{"formula": "trigonal Pt1 Se4 Sn1", "sg": "P-3m1", "case": "gallium-on-tin substitution, 1 out of 4", "xc": "r2SCAN", "density of states within about 0.4 eV of the Fermi energy [states/eV per atom]": 0.172}
{"formula": "monoclinic ordered Al1.5Ga0.5O3", "sg": "Cm", "case": "silicon-on-aluminum substitution (site 1 of 3), 1 out of 9", "xc": "PBEsol", "unit-cell parameter a [Å]": 11.94, "unit-cell parameter b [Å]": 2.959, "cell parameter along the c axis [Å]": 5.743, "doped-site bond distance d_avg, averaged over the 6 nearest neighbours [Å]": 1.838, "lattice volume change on a per-atom basis [%]": 0.860}
{"formula": "monoclinic ordered InSe0.25S0.75", "sg": "Pm", "xc": "PBE0", "remark": "doubtful: it includes the strain energy of another functional's geometry", "mixing enthalpy with respect to Pnnm InS and Pnnm InSe [meV atom⁻¹]": 3.847}
{"formula": "β-WB", "sg": "Cmcm", "xc": "PBE", "formation energy per atom [eV/atom]": -0.4, "measured": "WB (tetragonal, I41/amd): formation enthalpy = -66.1 kJ/mol, or -0.343 eV/atom (298 K)"}
{"formula": "W3Au5", "sg": "Im-3m", "xc": "WC", "density of states within about 0.4 eV of the Fermi energy [states/eV per atom]": 1.092}
{"formula": "Nb2AsP", "sg": "Imm2", "case": "(010) surface, 3.4 Å film", "xc": "PBEsol", "remark": "doubtful: it includes the strain energy of another functional's geometry", "surface energy [J/m²]": 2.1}
{"formula": "fluorite-type cobalt disilicide", "case": "(111) surface, 12.4 Å thick film", "xc": "PBE", "density of states within about 0.2 eV of the Fermi energy [states/eV per atom]": 0.528}
{"formula": "hexagonal ordered NiSe0.5S0.5", "sg": "P-6m2", "xc": "PBE", "formation energy per atom [eV/atom]": -0.2}
{"formula": "tetragonal TiN (titanium nitride)", "sg": "I4/mmm", "case": "chlorine-on-nitrogen substitution, -1% biaxial strain in the (001) plane, 1/16 doping", "xc": "PBEsol", "energy of substitution [eV]": 4.6}
{"formula": "rhombohedral C1 Hf1 N1 Ti1", "sg": "R3m", "case": "(11-20) surface, 7.8 Å thick film", "xc": "vdW-DF-cx", "remark": "doubtful: it includes the strain energy of another functional's geometry", "surface energy [J/m²]": 3.6}
{"formula": "trigonal As1 Ga4 N2 P1", "sg": "P3m1", "case": "neutral gallium-on-phosphorus antisite, 32-atom host supercell, chemical potentials taken from the elemental phases", "xc": "PBE", "ΔEf [eV]": 1.7}
{"formula": "Mg2GeSiN4", "sg": "Pc", "xc": "r2SCAN0", "theoretical widest DOS gap near the Fermi level EF [eV]": 5.951, "theoretical electronic gap between occupied and empty levels [eV]": 5.951}
{"formula": "orthorhombic CoB (cobalt monoboride)", "sg": "Pnma", "case": "(100) surface, 5.1 Å thick film", "xc": "PBEsol", "WF [eV]": 4.4}
{"formula": "trigonal Al1 B1 N1 P1", "sg": "P3m1", "case": "(11-20) surface, 6.3 Å thick film", "xc": "r2SCAN", "CBM depth below vacuum [eV]": 3.2}
{"formula": "TiWSi4", "sg": "F222", "case": "neutral Ti vacancy, 36-atom cell", "xc": "rev-vdW-DF2", "density of states within about 0.4 eV of the Fermi energy [states/eV per atom]": 0.316}
{"formula": "TaMn2 Laves phase", "case": "(10-10) surface, 8.2 Å thick film", "xc": "PBEsol", "remark": "doubtful", "mean distance to the closest neighbouring atom [Å]": 2.381, "distance between the top and bottom atomic planes of the slab [Å]": 6.596, "min. internuclear distance [Å]": 2.113}